Simulation summary

1. Ca2LaCu4Ga2 (C2/m, No. 12): DFT-HSE06 theoretical band gap Eg 0.0 eV
2. V15Pt (Pm-3m): DFT-HSE06 density of electronic states g(E) within roughly 0.4 eV on either side of the Fermi level 1.064 states/eV per atom
3. PtNiCu2 (P4mm, No. 99): DFT-PBEsol (remark: doubtful) spin polarization P close to the Fermi level -15.26 %, maximum atom-resolved spin moment 0.262 μB
4. MgPd3Cu2, (10-10)-oriented film, t_film ≈ 7 Å, surface ∥ parent {211}_cubic, outermost Cu → Au: mBEEF density of electronic states g(E) within roughly 0.2 eV on either side of the Fermi level 0.307 states/eV per atom
5. Mg3Ir2RhGa3 (P-62m, No. 189), (10-10) facet, 12.6 Å slab: DFT-PBEsol surface energy per unit area 1.7 J/m2
6. Sc2CuS2Te2O14 (P-1): DFT-r2SCAN (remark: doubtful: a reported test of magnetic order or of stability may not show what is said of it) hole effective mass (harmonic mean over directions) 5.451 m₀
7. Al2SiSe (I-42d, No. 122), (110) facet, 6.0 Å slab: DFT-HSE06 (remark: doubtful: it includes the strain energy of another functional's geometry) surface energy per unit area 0.8 J/m2
8. PbAt2 (R-3m, No. 166): DFT-HSE06 theoretical band gap Eg 2.2 eV
9. ZnSnAsSb (Cc, No. 9), (010) facet, 12.9 Å slab: HISS+SOC theoretical Eg (direct) 1.252 eV
10. MnAl5 (P-62m), neutral Mn vacancy, 36-atom cell, Mn-rich: DFT-r2SCAN (remark: doubtful: the cells may be in different spin or electronic states, so their differences needn't come from the stated change) E_form 1.7 eV
11. Ga3AlTeSe3 (P3m1, No. 156), Br(Te) (next to 3 Al), site fraction 1/6: mBEEF (remark: doubtful: the moment doesn't fit the electron count, so bands are partly filled on this k-mesh) theoretical largest energy gap near the Fermi level 0.948 eV, theoretical ε(lowest unoccupied) − ε(highest occupied) 0.000 eV
12. Pt5Cu (C2/m, No. 12): vdW-DF3-opt1 density of electronic states g(E) within roughly 0.2 eV on either side of the Fermi level 1.190 states/eV per atom
13. Cs2Na4CuAgO4 (Cmmm, No. 65): DFT-PBEsol (remark: doubtful: it relaxed to a cell whose proportions differ from the given one's by over 8%) formation enthalpy -1.1 eV per atom
14. HfWO5 (Cc, No. 9), Nb(W), site fraction 1/4: B3PW91 (remark: doubtful) theoretical largest energy gap near the Fermi level 2.055 eV
15. Pt9Sn2Bi (P4/mmm, No. 123), neutral C(i), simulation box of 24 atoms: DFT-HSE06 density of electronic states g(E) within roughly 0.4 eV on either side of the Fermi level 0.372 states/eV per atom
16. NaLi2BiBr6 (R3, No. 146), neutral V(Br) (site 2 of 2), simulation box of 40 atoms: DFT-PBEsol total spin magnetic moment of the cell 1 μB, maximum atom-resolved spin moment 0.386 μB
17. CuPN2 (I-42d, No. 122), Ru(Cu), with 10% ruthenium: DFT-HSE06 (remark: doubtful) theoretical largest energy gap near the Fermi level 1.184 eV
18. Pt7Sn3 (C2/m, No. 12), (100) facet, 22.8 Å slab: DFT-HSE06 vacuum work function 4.5 eV
19. LaNiGe3 (I4mm, No. 107), (100) facet, 8.7 Å slab: DFT (LDA) (remark: doubtful) density of electronic states g(E) within roughly 0.2 eV on either side of the Fermi level 0.290 states/eV per atom
20. Sc3URe8 (P3m1, No. 156): DFT-r2SCAN theoretical band gap Eg 0.0 eV
21. Ca2Ti2SnO8 (C2/m, No. 12), (110) facet, 15.8 Å slab: LDA+U (remark: doubtful: it includes the strain energy of another functional's geometry) surface energy per unit area 1.2 J/m2
22. AgCu9 (Pmmm, No. 47), (110) facet, 8.3 Å slab: DFT-PBEsol theoretical band gap Eg 0.0 eV
23. ScAgSe2 (P-3m1, No. 164), (10-10) facet, 6.7 Å slab: DFT-r2SCAN theoretical band gap Eg 1.6 eV
24. BaPbIn4O8 (P2/m, No. 10): MACE-MPA-0 (machine-learned potential) Hill-averaged shear modulus GH 29.17 GPa, modulus of elasticity (Hill average) 79.44 GPa, highest zone-center phonon frequency of the computed cell 572.0 1/cm, energy of mixing ΔE_mix (reference states: PbIn2O4 and BaIn2O4, both in space group R-3m) -12.57 meV per atom, VRH Poisson's ratio 0.362, polycrystalline longitudinal sound velocity 4.554 km s⁻¹
25. BiSe2Cl4 (P-1): r2SCAN+D3(BJ) volume 30 Å3/atom
26. ScSnO2 (R-3m), (11-20) surface, 4.8 Å film: DFT-r2SCAN (remark: doubtful) vacuum work function 4.0 eV
27. Mg5Ag4Cu (P4/mmm, No. 123), (101) facet, 12.6 Å slab: SG4 (remark: doubtful: it includes the strain energy of another functional's geometry) surface energy per unit area 1.2 J/m2
28. GeSi2 (I41/amd), (101) surface, 15.2 Å film, hydrogen-capped: DFT-HSE06 VBM depth below vacuum 4.9 eV
29. Cd2Zn4S5Se (Cm, No. 8), neutral Se(S) (site 4 of 5), simulation box of 36 atoms: DFT-HSE06 mean outward relaxation of the nearest neighbours around the defect 0.084 Å, maximum host-atom displacement 0.090 Å
30. ZrS2I2 (C2/m), sheet, 4 layers: DFT (LDA) conduction band minimum below the vacuum level 4.9 eV
31. Co4CuGa5 (P4/mmm, No. 123), (110) facet, 4.0 Å slab: DFT-PBEsol net magnetization 0.3 μB per atom
32. CaPdZn2Ge (C2), Au substituting for Zn (5-fold site), 1 in 10: DFT-r2SCAN (remark: doubtful: the cells may differ in a second way, such as a distortion that only some of them made, so their differences needn't come from the stated change) substitution energy E_sub -0.4 eV